First-principles data

BaAg2InSe4 in I-42m by MS0 → E$_{form}$ -0.8 eV per atom
rhombohedral LiRuSi$_2$O$_6$ in R3 by PBEsol → E$_{form}$ -2.0 eV per atom
trigonal CrCdO$_6$I in P$\bar{3}$1m by PBEsol → E$_{form}$ -1.0 eV per atom
CaSnBr4 in C2/m by rev-vdW-DF2 → E$_{form}$ -1.7 eV per atom
tetragonal Lu$_2$SbO$_2$ in I4/mmm by r²SCAN (remark: doubtful: it includes the strain energy of another functional's geometry) → E$_{form}$ -2.9 eV per atom
LaNiCoSn2 in #129 by vdW-DF (remark: doubtful: it includes the strain energy of another functional's geometry) → E$_{form}$ -0.3 eV per atom
tetragonal CaSnS$_2$ in P4/mmm by r²SCAN → E$_{form}$ -1.4 eV per atom
monoclinic YAlN$_2$ in C2/m by WC (remark: doubtful: it includes the strain energy of another functional's geometry) → E$_{form}$ -1.6 eV per atom